DFT results

* CoFe3B8 [Pm], dilute Cu impurity: r2SCAN solution energy of Cu relative to its pure element 1.91 eV, E_sol(Cu) at the solubility limit 1.91 eV, lattice volume change per dissolved copper atom 3.2 Å3, excess of the dissolution enthalpy at saturation over its element-referenced value 0.00 eV
* V6CN [P1], dilute Cu solute: r2SCAN solution energy of Cu relative to its pure element 1.85 eV, E_sol(Cu) at the solubility limit 1.85 eV, lattice volume change per dissolved copper atom -0.2 Å3, excess of the dissolution enthalpy at saturation over its element-referenced value 0.00 eV
* W8Ta [R-3], dilute Cu impurity: r2SCAN solution energy of Cu relative to its pure element 1.76 eV, E_sol(Cu) at the solubility limit 1.76 eV, lattice volume change per dissolved copper atom -4.5 Å3, excess of the dissolution enthalpy at saturation over its element-referenced value 0.00 eV
* ordered Ta0.25Nb0.75N [P-6m2], dilute Cu impurity: r2SCAN solution energy of Cu relative to its pure element 2.53 eV, E_sol(Cu) at the solubility limit 2.53 eV, lattice volume change per dissolved copper atom -2.3 Å3
* V3B4 [Immm], dilute Cu impurity: r2SCAN solution energy of Cu relative to its pure element 1.59 eV, E_sol(Cu) at the solubility limit 1.59 eV, lattice volume change per dissolved copper atom 0.2 Å3, excess of the dissolution enthalpy at saturation over its element-referenced value 0.00 eV
* MoNb2CN2 [Amm2], dilute Cu impurity: PBEsol solution energy of Cu relative to its pure element 2.32 eV, E_sol(Cu) at the solubility limit 2.32 eV, lattice volume change per dissolved copper atom -2.0 Å3, excess of the dissolution enthalpy at saturation over its element-referenced value 0.00 eV
* FeVB6 [P63/mmc], dilute Cu impurity: r2SCAN solution energy of Cu relative to its pure element 1.43 eV, E_sol(Cu) at the solubility limit 1.43 eV, lattice volume change per dissolved copper atom -0.8 Å3, excess of the dissolution enthalpy at saturation over its element-referenced value 0.00 eV
* Tc3W2 [P42/mnm], dilute Cu impurity: r2SCAN solution energy of Cu relative to its pure element 0.47 eV, E_sol(Cu) at the solubility limit 0.47 eV, lattice volume change per dissolved copper atom -3.5 Å3, excess of the dissolution enthalpy at saturation over its element-referenced value 0.00 eV
* Ti3Sc3N5 [Pmmm], dilute Cu impurity: r2SCAN solution energy of Cu relative to its pure element 2.65 eV, E_sol(Cu) at the solubility limit 2.72 eV, lattice volume change per dissolved copper atom 13.4 Å3, excess of the dissolution enthalpy at saturation over its element-referenced value 0.07 eV
* Zr2HfN3 [P-3m1], dilute Cu impurity: r2SCAN solution energy of Cu relative to its pure element 0.89 eV, E_sol(Cu) at the solubility limit 0.89 eV, lattice volume change per dissolved copper atom -0.6 Å3, excess of the dissolution enthalpy at saturation over its element-referenced value 0.00 eV
* Ti4SiN2 [Cmcm], dilute Cu impurity: r2SCAN solution energy of Cu relative to its pure element 0.11 eV, E_sol(Cu) at the solubility limit 0.12 eV, lattice volume change per dissolved copper atom -0.3 Å3, excess of the dissolution enthalpy at saturation over its element-referenced value 0.01 eV
* NiCo3 [P63/mmc], dilute Cu impurity: r2SCAN solution energy of Cu relative to its pure element 0.27 eV, E_sol(Cu) at the solubility limit 0.27 eV, lattice volume change per dissolved copper atom 1.3 Å3, excess of the dissolution enthalpy at saturation over its element-referenced value 0.00 eV